Formula; Symmetry; Case; Theory; Remark; Result
Nb₅TaS₆; P-31m, trigonal; +3% biaxial strain in the (0001) plane; TM; -; volume 15.8 Å³ per atom
PbSnSSe; R3m; +2.4% biaxial strain in the (0001) plane; GGA-PBEsol; without LO-TO splitting; highest zone-center phonon frequency 217 cm⁻¹
KB2TaO6; R-3; -; GGA-PBEsol; -; mean electron effective mass 0.99 electron masses
phosphorus trichloride; P6₃, hexagonal; at 0.5 GPa; HSE06+D3; -; theoretical band gap 5.18 eV
MnFr₂I₄Cl₂; I4/mmm, tetragonal; -; HSE; -; volume 41.7 Å³ per atom
Si13C; I-4m2; on the lattice of Ge13C; DFT-LDA; doubtful: the gap is so narrow that the bands may be crossed or inverted; theoretical band gap 0.09 eV
CuGe2Bi3; Imm2; -; GGA-PBEsol; -; bulk modulus 48 GPa
Sn₃ZrTeSe₇; Pm, monoclinic; -; rev-vdW-DF2; doubtful: it includes the strain energy of another functional's geometry; formation energy -0.49 eV per atom